We ran DFT (r2SCAN) on Hf₃Ir (space group I4̄2m, #121) and found that its formation energy per atom is -0.6 eV atom⁻¹.

We ran r2SCAN+rVV10 on NbTeI (space group Cm) and found that its formation energy per atom is -0.6 eV atom⁻¹.

We ran DFT (r2SCAN) on ZrNiIr₂ (space group P4/mmm, #123) and found that its formation energy per atom is -0.7 eV atom⁻¹.

We ran r2SCAN+rVV10 on Li₂B₅N₅(BH₄)₂ (space group P1, #1) and found that its formation energy per atom is -0.8 eV atom⁻¹.

When Au₄SnSb₃ (space group Imm2, #44) is calculated with DFT (r2SCAN), the formation energy per atom is 0.0 eV atom⁻¹.

We ran DFT-PBEsol on CaNiCu4 (space group P-6m2) and found that its formation energy per atom is -0.1 eV atom⁻¹.

We ran r2SCAN+rVV10 on Ho2S3 (space group Immm) and found that its formation energy per atom is -2.4 eV atom⁻¹.

When BNH₂ (space group R3m, #160) is calculated with r2SCAN+rVV10, the formation energy per atom is -0.7 eV atom⁻¹.